With r2SCAN meta-GGA, we obtain for Sr$_{2}$Ga$_{2}$TaSbO$_{10}$ (P2/c, monoclinic) a density of 5.96 g/cm³, a decomposition energy ΔE$_{d}$ (compound minus competing phases) of 0 meV atom⁻¹ and an E$_{coh}$ of 5.62 eV per atom.
Calculations on Hf2Se (P63/mmc) with optB86b-vdW yield a density of 11.69 g/cm³, a decomposition energy ΔE$_{d}$ (compound minus competing phases) of -21 meV atom⁻¹ and an electronic DOS g(E$_{F}$) of 0.37 per eV per atom.
With r2SCAN meta-GGA, we obtain for the yttrium indium oxide Y$_{4}$In$_{4}$O$_{11}$ (P1, triclinic) a density of 6.42 g/cm³, a decomposition energy ΔE$_{d}$ (compound minus competing phases) of 138 meV atom⁻¹ and an E$_{coh}$ of 5.73 eV per atom.
With r2SCAN meta-GGA, we obtain for Ca4IrO6 (R-3c) a density of 5.33 g/cm³, a decomposition energy ΔE$_{d}$ (compound minus competing phases) of 31 meV atom⁻¹, an E$_{coh}$ of 5.54 eV per atom and an electronic DOS g(E$_{F}$) of 0.07 per eV per atom.
With DFT (PBEsol), we obtain for TiTaN (P4/nmm) a density of 10.82 g/cm³, a decomposition energy ΔE$_{d}$ (compound minus competing phases) of 61 meV atom⁻¹ and an electronic DOS g(E$_{F}$) of 0.44 per eV per atom.
With DFT (PBEsol), we obtain for the scandium niobium carbide Sc$_{5}$Nb$_{2}$C$_{7}$ (Cmmm, orthorhombic) a density of 4.54 g/cm³, a decomposition energy ΔE$_{d}$ (compound minus competing phases) of 143 meV atom⁻¹ and an electronic DOS g(E$_{F}$) of 0.57 per eV per atom.
With r2SCAN+rVV10, we obtain for hexagonal Sb$_{2}$Te a density of 6.46 g/cm³, a decomposition energy ΔE$_{d}$ (compound minus competing phases) of 6 meV atom⁻¹, an E$_{coh}$ of 2.77 eV per atom and an electronic DOS g(E$_{F}$) of 0.05 per eV per atom.
Calculations on the lanthanum iron silicide LaFeSi (P4/nmm, tetragonal) with revTPSS yield a density of 6.36 g/cm³ and an electronic DOS g(E$_{F}$) of 0.97 per eV per atom.